Simulation summary

the decomposition of adsorbed Rh(cyclo[CCHCHCHCH])(C2H4)2 to adsorbed Rh(C2H4)2 and adsorbed cyclo[CCHCHCHCH] on the Al/Rh termination of RhAl(110) was studied in harmonic transition-state theory on rev-vdW-DF2 (remark: this method missed its lab check on barriers; an adsorbate's ring lies on the surface, and has nearly left its metal), where its log10 of the forward rate constant in s⁻¹ (200 °C) equals 8.2, its log10 of the forward rate constant in s⁻¹ (300 °C) equals 9.0 and its log10 of the forward rate constant in s⁻¹ (400 °C) equals 9.7.
the reaction AlH2(CH3)* → AlH2* + CH3* on Al/Ru-terminated RuAl(110) was studied in harmonic transition-state theory on r²SCAN+rVV10//rev-vdW-DF2 (remark: the same calculation in rev-vdW-DF2 missed its lab check on barriers; a bond is so stretched that an adsorbate may be little more than its pieces; the barrier may be far too high, as the path may not begin at the reactant's lowest pose; no saddle, as the path falls straight to the products; the slab's lower magnetic state isn't used), where its log10 of the forward rate constant in s⁻¹ (200 °C) equals -2.4, its log10 of the forward rate constant in s⁻¹ (300 °C) equals 0.0 and its log10 of the forward rate constant in s⁻¹ (400 °C) equals 1.7.
the reaction Pt(CH2CHCH2)2* → Pt(CH2CHCH2)* + CH2CHCH2* on Si-terminated PtSi(011) (axes b < a < c) precovered with 17.7 Pt per nm² (1.58 nm² cell) was studied in harmonic transition-state theory on r²SCAN+rVV10//rev-vdW-DF2 (remark: the same calculation in rev-vdW-DF2 missed its lab check on clean surfaces' barriers; the surface itself rearranges; may be too fast, as any rise to the separated fragments isn't counted), where its log10 of the forward rate constant in s⁻¹ (200 °C) equals 9.7, its log10 of the forward rate constant in s⁻¹ (300 °C) equals 10.2, its log10 of the forward rate constant in s⁻¹ (400 °C) equals 10.6 and its log10 of the reaction probability per collision from the gas (300 °C) equals 0.0.
Within harmonic transition-state theory on rev-vdW-DF2, the reaction SiH3CH3* → CH3* + SiH3* on Si-terminated MnP-type RhSi(011) (axes b < a < c) precovered with 4.4 CH2CHCH2 per nm² (periodic surface cell of 1.58 square nanometres) (remark: this method missed its lab check on clean surfaces' barriers; the barrier may be too high, as the path starts above the reactants' lowest state; the layer rearranges into a higher form than its reference, and a lower one may exist) is found to have a log10 of the forward rate constant in s⁻¹ (200 °C) of -32.8, a log10 of the forward rate constant in s⁻¹ (300 °C) of -25.1, a log10 of the forward rate constant in s⁻¹ (400 °C) of -19.8 and a log10 of the reaction probability per collision from the gas (300 °C, if the layer doesn't block it) of -37.7.
Within harmonic transition-state theory on RPBE//rev-vdW-DF2, the surface reaction of acac ligands with adsorbed H2O2 to adsorbed Hacac and OOH on Co(0001) (Hacac: acetylacetone (enol), acac: acetylacetonate) (remark: only an estimate, as no saddle converged; a reactant or product has no intact minimum; further bonds break past the saddle) is found to have a log10 of the forward rate constant in s⁻¹ (200 °C, per site at unit coverages) of 0.2, a log10 of the forward rate constant in s⁻¹ (300 °C, per site at unit coverages) of 2.2 and a log10 of the forward rate constant in s⁻¹ (400 °C, per site at unit coverages) of 3.6.
Within harmonic transition-state theory on rev-vdW-DF2, the reaction MoH2Cp2* → MoH2(cyclo[CCHCHCHCH])(Cp)* + H* on Mo/N-terminated β-Mo2N(001) (remark: this method missed its lab check on barriers; an adsorbate's ring lies on the surface, and has nearly left its metal; it probably has a faster way to split) is found to have a log10 of the forward rate constant in s⁻¹ (200 °C) of 8.7, a log10 of the forward rate constant in s⁻¹ (300 °C) of 9.4, a log10 of the forward rate constant in s⁻¹ (400 °C) of 9.9 and a log10 of the backward rate constant in s⁻¹ (300 °C, per site at unit coverages) of 5.6.
the reaction H2* → 2 H* on Ni/Si-terminated NiSi(010) (axes b < a < c) was studied in harmonic transition-state theory on rev-vdW-DF2 (remark: this method missed its lab check on barriers), where its log10 of the forward rate constant in s⁻¹ (200 °C) equals 9.9, its log10 of the forward rate constant in s⁻¹ (300 °C) equals 10.4, its log10 of the forward rate constant in s⁻¹ (400 °C) equals 10.8, its log10 of the backward rate constant in s⁻¹ (300 °C, per site at unit coverages) equals 3.8 and its log10 of the reaction probability per collision from the gas (300 °C) equals -3.8.
Within harmonic transition-state theory on optB88-vdW//rev-vdW-DF2, Si2Cl6* → SiCl2SiCl3* + Cl* on I-precovered, Si-terminated TaSi2(10-12) (5.2 I/nm²) (slab cell with a surface area of 1.53 nm²) (remark: the same calculation in rev-vdW-DF2 missed its lab check on clean surfaces' barriers; the saddle has no imaginary mode on a rigid slab; may be too fast, as any rise to the separated fragments isn't counted) is found to have a log10 of the forward rate constant in s⁻¹ (200 °C) of -3.3, a log10 of the forward rate constant in s⁻¹ (300 °C) of -0.7, a log10 of the forward rate constant in s⁻¹ (400 °C) of 1.1 and a log10 of the reaction probability per collision from the gas (300 °C, if the layer doesn't block it) of -11.3.
the surface reaction SiH4_ad → SiH3_ad + H_ad on Si-terminated NbSi2(10-12) in the presence of 9.1 coadsorbed Cl per nm² (periodic surface cell of 1.53 square nanometres) was studied in harmonic transition-state theory on r²SCAN+rVV10//rev-vdW-DF2 (remark: the same calculation in rev-vdW-DF2 missed its lab check on clean surfaces' barriers; the surface itself rearranges; an adsorbed state may be short-lived; the layer has a lower arrangement that the search missed; the layer rearranges into a higher form than its reference, and a lower one may exist; the search may have missed a lower arrangement of the layer; may include a further rebuilding of the surface; the barrier may be far too high, as the top wasn't joined to the reactant; no saddle, as the path falls straight to the products), where its log10 of the forward rate constant in s⁻¹ (200 °C) equals 5.3, its log10 of the forward rate constant in s⁻¹ (300 °C) equals 6.1 and its log10 of the forward rate constant in s⁻¹ (400 °C) equals 6.7.
the dissociation of adsorbed HI into adsorbed H and I on Ru(0001) with 11.8 preadsorbed O atoms per nm² (periodic surface cell of 1.02 square nanometres) was studied in harmonic transition-state theory on optB88-vdW//rev-vdW-DF2 (remark: the same calculation in rev-vdW-DF2 missed its lab check on clean surfaces' barriers; the saddle is mainly another motion than the bond's breaking), where its log10 of the forward rate constant in s⁻¹ (200 °C) equals 11.0, its log10 of the forward rate constant in s⁻¹ (300 °C) equals 11.4, its log10 of the forward rate constant in s⁻¹ (400 °C) equals 11.7 and its log10 of the backward rate constant in s⁻¹ (300 °C, per site at unit coverages) equals 6.5.
the bond scission of adsorbed CH3C that gives CH2C* and H* on rhodium (100) was studied in harmonic transition-state theory on r²SCAN+rVV10//rev-vdW-DF2 (remark: the same calculation in rev-vdW-DF2 missed its lab check on barriers), where its log10 of the forward rate constant in s⁻¹ (200 °C) equals 6.6, its log10 of the forward rate constant in s⁻¹ (300 °C) equals 7.6, its log10 of the forward rate constant in s⁻¹ (400 °C) equals 8.4 and its log10 of the backward rate constant in s⁻¹ (300 °C, per site at unit coverages) equals 7.7.
the reaction Ir(MeCp)(chd)* → Ir(MeCp)* + chd* on Ir(111) precovered with 5.6 CO per nm² (1.61 nm² cell, chd: 1,3-cyclohexadiene) was studied in harmonic transition-state theory on rev-vdW-DF2 (remark: this method missed its lab check on clean surfaces' barriers; includes a transfer of charge that depends on the cell, and is probably overstated; DFT didn't follow the whole path; may be too fast, as any rise to the separated fragments isn't counted), where its log10 of the forward rate constant in s⁻¹ (200 °C) equals 4.2, its log10 of the forward rate constant in s⁻¹ (300 °C) equals 5.6 and its log10 of the forward rate constant in s⁻¹ (400 °C) equals 6.5.
the reaction Mo(CH2CHCH2)Cp(CO)2* + O* → Mo(cyclo[CCHCHCHCH])(CH2CHCH2)(CO)2* + OH* on Mo(110) precovered with 4.6 O per nm² (periodic surface cell of 1.75 square nanometres) was studied in harmonic transition-state theory on r²SCAN+rVV10//rev-vdW-DF2 (remark: the same calculation in rev-vdW-DF2 missed its lab check on clean surfaces' barriers; the barrier may be too high, as the path starts above the reactants' lowest state; may be too fast, as any rise to the separated fragments isn't counted), where its log10 of the forward rate constant in s⁻¹ (200 °C, per site at unit coverages) equals -9.8, its log10 of the forward rate constant in s⁻¹ (300 °C, per site at unit coverages) equals -6.0 and its log10 of the forward rate constant in s⁻¹ (400 °C, per site at unit coverages) equals -3.2.
the reaction Ti(CH3)2Cp2* → Ti(CH3)2(Cp)* + (Cp)* on Si-terminated TiSi(210) (axes b < c < a) was studied in harmonic transition-state theory on rev-vdW-DF2 (remark: this method missed its lab check on barriers; DFT didn't follow the whole path; the saddle is mainly another motion than the bond's breaking), where its log10 of the forward rate constant in s⁻¹ (200 °C) equals 0.3, its log10 of the forward rate constant in s⁻¹ (300 °C) equals 2.6, its log10 of the forward rate constant in s⁻¹ (400 °C) equals 4.1, its log10 of the backward rate constant in s⁻¹ (300 °C, per site at unit coverages) equals -7.4 and its log10 of the reaction probability per collision from the gas (300 °C) equals -6.1.
Within harmonic transition-state theory on optB88-vdW//rev-vdW-DF2, the reaction SiH2I2* → SiH2I* + I* on Si-terminated C54-TiSi2(111) precovered with 3.9 (Cp) per nm² (periodic surface cell of 1.82 square nanometres) (remark: the same calculation in rev-vdW-DF2 missed its lab check on clean surfaces' barriers; an adsorbed state may be short-lived; it may split as it lands; the layer has a lower arrangement that the search missed; the barrier may be far too high, as the top wasn't joined to the reactant; no saddle, as the path falls straight to the products) is found to have a log10 of the forward rate constant in s⁻¹ (200 °C) of 0.3, a log10 of the forward rate constant in s⁻¹ (300 °C) of 2.3 and a log10 of the forward rate constant in s⁻¹ (400 °C) of 3.6.
Within harmonic transition-state theory on optB88-vdW//rev-vdW-DF2, the reaction Al(CH3CH(CH2)CH3)3Cl* + Cu* → Al(CH3CH(CH2)CH3)2Cl* + Cu(CH3CH(CH2)CH3)* on Al/Cu-terminated η2-CuAl(001) (axes b < c < a) (remark: the same calculation in rev-vdW-DF2 missed its lab check on barriers; only an estimate, as no saddle converged) is found to have a log10 of the forward rate constant in s⁻¹ (200 °C, per site at unit coverages) of 5.7, a log10 of the forward rate constant in s⁻¹ (300 °C, per site at unit coverages) of 7.0, a log10 of the forward rate constant in s⁻¹ (400 °C, per site at unit coverages) of 8.0 and a log10 of the backward rate constant in s⁻¹ (300 °C, per site at unit coverages) of -0.3.
the reaction Ti(N(CH3)2)2Cl2* + H* → Ti(N(CH3)2)2Cl* + HCl* on Al-terminated Al3Ti(110) precovered with 17.1 H per nm² (periodic surface cell of 1.4 square nanometres) was studied in harmonic transition-state theory on RPBE//rev-vdW-DF2 (remark: the layer rearranges into a higher form than its reference, and a lower one may exist; the search may have missed a lower arrangement of the layer; only an estimate, as no saddle converged; may be too fast, as any rise to the separated fragments isn't counted), where its log10 of the forward rate constant in s⁻¹ (200 °C, per site at unit coverages) equals -11.7, its log10 of the forward rate constant in s⁻¹ (300 °C, per site at unit coverages) equals -7.3 and its log10 of the forward rate constant in s⁻¹ (400 °C, per site at unit coverages) equals -4.2.
the reaction HfH(cyclo[CCHCHCHCH])Cp(NH)Cl* → HfH(cyclo[CCHCHCHCH])Cp(NH)* + Cl* on Hf/N-terminated HfN(100) was studied in harmonic transition-state theory on rev-vdW-DF2 (remark: this method missed its lab check on barriers), where its log10 of the forward rate constant in s⁻¹ (200 °C) equals 10.7, its log10 of the forward rate constant in s⁻¹ (300 °C) equals 11.0, its log10 of the forward rate constant in s⁻¹ (400 °C) equals 11.2 and its log10 of the backward rate constant in s⁻¹ (300 °C, per site at unit coverages) equals 9.4.
Within harmonic transition-state theory on optB88-vdW//rev-vdW-DF2, the reaction Ni(tmeda)Cl2* + Al* → Ni(tmeda)Cl* + AlCl* on Ni(111) (tmeda: tetramethylethylenediamine) (remark: the same calculation in rev-vdW-DF2 missed its lab check on barriers; no saddle was found on the path; further bonds break past the saddle) is found to have a log10 of the forward rate constant in s⁻¹ (200 °C, per site at unit coverages) of 12.5, a log10 of the forward rate constant in s⁻¹ (300 °C, per site at unit coverages) of 12.7, a log10 of the forward rate constant in s⁻¹ (400 °C, per site at unit coverages) of 12.9 and a log10 of the backward rate constant in s⁻¹ (300 °C, per site at unit coverages) of -2.1.
the reaction CpH* → (Cp)* + H* on Si-terminated HfSi(210) (axes b < c < a) was studied in harmonic transition-state theory on optB88-vdW//rev-vdW-DF2 (remark: the same calculation in rev-vdW-DF2 missed its lab check on barriers; the saddle is mainly another motion than the bond's breaking), where its log10 of the forward rate constant in s⁻¹ (200 °C) equals 9.5, its log10 of the forward rate constant in s⁻¹ (300 °C) equals 10.2, its log10 of the forward rate constant in s⁻¹ (400 °C) equals 10.7, its log10 of the backward rate constant in s⁻¹ (300 °C, per site at unit coverages) equals 2.9 and its log10 of the reaction probability per collision from the gas (300 °C) equals 0.0.
Within harmonic transition-state theory on RPBE//rev-vdW-DF2, the reaction H2* → 2 H* on Al-terminated Al3Ta(110) precovered with 2.9 I per nm² (1.4 nm² cell) (remark: the saddle is mainly another motion than the bond's breaking) is found to have a log10 of the forward rate constant in s⁻¹ (200 °C) of 1.9, a log10 of the forward rate constant in s⁻¹ (300 °C) of 3.4, a log10 of the forward rate constant in s⁻¹ (400 °C) of 4.5, a log10 of the backward rate constant in s⁻¹ (300 °C, per site at unit coverages) of 1.1 and a log10 of the reaction probability per collision from the gas (300 °C, if the layer doesn't block it) of -9.1.
the reaction Ni(CO)2* → Ni(CO)* + CO* on Al-terminated NiAl(100) was studied in harmonic transition-state theory on RPBE//rev-vdW-DF2, where its log10 of the forward rate constant in s⁻¹ (200 °C) equals 5.2, its log10 of the forward rate constant in s⁻¹ (300 °C) equals 6.6, its log10 of the forward rate constant in s⁻¹ (400 °C) equals 7.5 and its log10 of the backward rate constant in s⁻¹ (300 °C, per site at unit coverages) equals 8.3.
the reaction cyclo[C(CH3)CH2CH2CHCH]* → MeCpH* + H* on Al-terminated D023-ZrAl3(110) (MeCpH: 1-methylcyclopentadiene) was studied in harmonic transition-state theory on r²SCAN+rVV10//rev-vdW-DF2 (remark: the same calculation in rev-vdW-DF2 missed its lab check on barriers), where its log10 of the forward rate constant in s⁻¹ (200 °C) equals 1.6, its log10 of the forward rate constant in s⁻¹ (300 °C) equals 3.7, its log10 of the forward rate constant in s⁻¹ (400 °C) equals 5.1 and its log10 of the backward rate constant in s⁻¹ (300 °C, per site at unit coverages) equals 6.2.
the dissociation of adsorbed MoO2Br2 into adsorbed MoO2Br and adsorbed Br on the Si-terminated (110) surface of Mo3Si precovered with 7.4 Br per nm² (periodic surface cell of 1.35 square nanometres) was studied in harmonic transition-state theory on r²SCAN+rVV10//rev-vdW-DF2 (remark: the same calculation in rev-vdW-DF2 missed its lab check on clean surfaces' barriers; only an estimate, as no saddle converged; may be too fast, as any rise to the separated fragments isn't counted), where its log10 of the forward rate constant in s⁻¹ (200 °C) equals -4.4, its log10 of the forward rate constant in s⁻¹ (300 °C) equals -1.9, its log10 of the forward rate constant in s⁻¹ (400 °C) equals -0.1 and its log10 of the reaction probability per collision from the gas (300 °C, if the layer doesn't block it) equals -15.4.